Computed values

| formula | space group | system | functional | remark | surface energy per unit area [J m⁻²] |
|---|---|---|---|---|---|
| Sn3As2S6(10-11) | P-3 | 8.8 Å slab | r2SCAN+SOC | doubtful: it includes the strain energy of another functional's geometry | 0.1 |
| Sc3Ru3BP2 | P-62m | (10-10) surface, 16.9 Å film | PBEsol | - | 2.3 |
| ZrPtSi2 | Cmcm | (001) surface, 5.9 Å film | r2SCAN | - | 1.6 |
| Ag2CuSn | Pmmn | (100) surface, 6.9 Å film | PET-OMat-S (machine-learned potential) | - | 0.7 |
| Ba5Ca(101) | P4/mmm | 13.7 Å slab | vdW-DF2 | doubtful: it includes the strain energy of another functional's geometry | 0.3 |
| Hf3Ti2In3(10-10) | P63/mcm | 14.2 Å slab | PET-OMat-S (machine-learned potential) | - | 1.5 |
| Sn2Te5 | C2/m | (100) surface, 5.8 Å film | r2SCAN | - | 0.1 |
| Zn4S3Te(11-20) | R3m | 3.9 Å slab | HSE06 | - | 0.2 |
| Ti2CrRh | P4/mmm | (110) surface, 8.5 Å film | PBEsol | - | 2.6 |
| In4PAs3(010) | Cm | 6.4 Å slab | PBEsol | - | 0.6 |
| Cu2ZnI4(101) | I-42m | 5.3 Å slab | PET-MAD-S 1.6 (machine-learned potential) | - | 0.1 |
| Au2Ga2Sb(0001) | P63/mmc | 19.2 Å slab | HSE06 | doubtful: it includes the strain energy of another functional's geometry | 0.6 |
| BaSrIn | F-43m | (110) surface, 14.4 Å film | LDA | doubtful: it includes the strain energy of another functional's geometry | 0.5 |
| Ga3AlN4(11-20) | R3m | 7.9 Å slab | optB88-vdW | doubtful: it includes the strain energy of another functional's geometry | 2.2 |
| CaAuAs(11-20) | P-6m2 | 19.5 Å slab | HSE12s | doubtful: it includes the strain energy of another functional's geometry | 0.8 |
| La4YSn3 | I4/mcm | (101) surface, 13.9 Å film | vdW-DF | doubtful: it includes the strain energy of another functional's geometry | 0.9 |
| Mg4Rh2Ag3(0001) | P-3m1 | 8.4 Å slab | HSE06 | doubtful: it includes the strain energy of another functional's geometry | 1.1 |
| RhCuSe4 | P2/m | (100) surface, 4.8 Å film | r2SCAN+SOC | doubtful: it includes the strain energy of another functional's geometry | 0.5 |
| Al2GeS | I-42d | (110) surface, 5.9 Å film | LDA | doubtful: it includes the strain energy of another functional's geometry | 0.9 |
| Hf2InN(11-20) | R3m | 8.0 Å slab | PBEsol | - | 2.0 |
| PtAu5(010) | Cmmm | 17.9 Å slab | HSE03 | doubtful: it includes the strain energy of another functional's geometry | 1.0 |
| Sr2PdNiAs4(110) | Amm2 | 7.8 Å slab | PBEsol | - | 0.9 |
| Cr5Mn(110) | C2/m | 10.6 Å slab | PET-OMat-S (machine-learned potential) | - | 3.3 |
| PbO2(100) | Pnma | 16.3 Å slab | HSEsol+SOC | doubtful: it includes the strain energy of another functional's geometry | 0.6 |